Calculated properties

crystal  symmetry  case  theory  result
hafnium manganese germanide (Hf2Mn3Ge4)  Fmmm  -  PBEsol+DMFT  largest lasting moment of a d shell in the paramagnet 2.071 μB; largest instantaneous moment of a d shell 2.672 μB
Ru-Co compound Ru5Co  P-3m1  copper at the cobalt position, 12.5% Cu  PBEsol+DMFT  largest lasting moment of a d shell in the paramagnet 0.634 μB; largest instantaneous moment of a d shell 1.616 μB
manganese oxide (MnO2)  -  (001) slab, about 10 Å thick, with Se for the outermost O  PBEsol+DMFT  largest lasting moment of a d shell in the paramagnet 3.479 μB; largest instantaneous moment of a d shell 3.683 μB
ruthenium iridium oxide (RuIrO4)  I4_1md  (110) surface, 4.5 Å film  PBEsol+DMFT  largest lasting moment of a d shell in the paramagnet 0.458 μB; largest instantaneous moment of a d shell 1.606 μB; mass enhancement of the quasiparticles 1.227
Fe-Cu-In compound FeCu2In4  Fmmm  -  PBEsol+DMFT  largest lasting moment of a d shell in the paramagnet 1.693 μB; largest instantaneous moment of a d shell 2.185 μB; mass enhancement of the quasiparticles 3.829
Ir-Co-Ga compound IrCoGa2  P4/mmm  (110) surface, 4.2 Å film  PBEsol+DMFT  largest lasting moment of a d shell in the paramagnet 1.148 μB; largest instantaneous moment of a d shell 1.646 μB; mass enhancement of the quasiparticles 3.279
lanthanum cobalt nickel arsenide (LaCoNiAs2)  I-4m2  -  PBEsol+DMFT  largest lasting moment of a d shell in the paramagnet 0.469 μB; largest instantaneous moment of a d shell 1.426 μB; mass enhancement of the quasiparticles 1.613
Cu2MnGeSe4  Pmn21  neutral Ge vacancy, 32-atom cell  PBEsol+DMFT  largest lasting moment of a d shell in the paramagnet 4.714 μB; largest instantaneous moment of a d shell 4.747 μB
Co4PtNi  P6/mmm  -  PBEsol+DMFT  largest lasting moment of a d shell in the paramagnet 1.158 μB; largest instantaneous moment of a d shell 1.739 μB; mass enhancement of the quasiparticles 2.866
Hf2PdNiSi2  R3m  -  PBEsol+DMFT  largest lasting moment of a d shell in the paramagnet 0.000 μB; largest instantaneous moment of a d shell 1.022 μB
Ni5AsTe2  I4/mmm  freestanding sheet, 1 layer  PBEsol+DMFT  largest lasting moment of a d shell in the paramagnet 0.101 μB; largest instantaneous moment of a d shell 0.992 μB; mass enhancement of the quasiparticles 1.383
silver manganese chloride (Ag2MnCl5)  P1  neutral antisite manganese on the silver sublattice (4-fold site), 32-atom cell  PBEsol+DMFT  largest lasting moment of a d shell in the paramagnet 4.840 μB; largest instantaneous moment of a d shell 4.856 μB